Calculated properties

At the a mean-field microkinetic model on r2SCAN+rVV10//rev-vdW-DF2 (worse than guessing on published processes) level, thermal-mode ALD of Al₃Ti, step 1 TiCl₄, step 2 Al(CH₃)₂Cl, step 3 H₂, on the Al-terminated Al₃Ti(110) growth surface (doses: 10 Pa for 2 s then 100 Pa for 10 s then 100 Pa for 10 s, with 5 s purges) (remark: this model missed its lab check; saturation is unsure, as dense layers rebuild the surface; no growth of Al3Ti, with solid TiC favoured; that may be false, as this functional puts deposition too far uphill; the outcome rests on a by-product's vapour pressure, which is very unsure) shows a net Al loading per cycle at T = 200 °C of -0.030 atoms/nm² and a net Ti loading per cycle at T = 200 °C of -0.0099 atoms/nm².
At the a mean-field microkinetic model on optB88-vdW//rev-vdW-DF2 (worse than guessing on published processes) level, thermal ALD of RuAl on Al-terminated RuAl(100) from Ru(EtCp)2, then AlCl3, then H2 (doses: 10 Pa for 2 s then 100 Pa for 10 s then 100 Pa for 10 s, with 5 s purges) (remark: this model missed its lab check; depends on steps whose barriers are unknown; the model has no sink for the precursor's carbon, so any that stays limits growth; no growth of RuAl; that may be false, as this functional puts deposition too far uphill) shows a net Al loading per cycle at T = 100 °C of 0.00 atoms/nm², a net Ru loading per cycle at T = 100 °C of 0.00 atoms/nm², a net Al loading per cycle at T = 200 °C of 0.00 atoms/nm² and a net Ru loading per cycle at T = 200 °C of 0.00 atoms/nm².
According to a mean-field microkinetic model on optB88-vdW//rev-vdW-DF2 (worse than guessing on published processes), Al₃Sc atomic layer deposition (thermal, dose order Sc(acac)3, Al(CH₃)₃, starting surface Al/Sc-terminated Al₃Sc(111)) (doses: 10 Pa for 2 s then 100 Pa for 10 s, with 5 s purges, acac: acetylacetonate) (remark: this model missed its lab check; the model has no sink for the precursor's carbon, so any that stays limits growth; no growth of Al3Sc, with solid C favoured; that may be false, as this functional puts deposition too far uphill) has a net Al loading per cycle at T = 200 °C of 0.00 atoms/nm² and a net Sc loading per cycle at T = 200 °C of 0.00 atoms/nm².
At the a mean-field microkinetic model on rev-vdW-DF2 (worse than guessing on published processes) level, thermal ALD of Al3Ta on Al-terminated Al3Ta(110) from Ta((CH3)3CN)(N(CH3)2)3, then Al(CH3)3, then H2 (doses: 10 Pa for 2 s then 100 Pa for 10 s then 100 Pa for 10 s, with 5 s purges) (remark: this model missed its lab check; growth from the precursor alone may be false; the model has no sink for the precursor's carbon, so any that stays limits growth; no growth of Al3Ta, with solid AlN favoured; that may be false, as this functional puts deposition too far uphill; not yet steady) shows a net Al loading per cycle at T = 300 °C of 0.0069 atoms/nm² and a net Ta loading per cycle at T = 300 °C of 0.00 atoms/nm².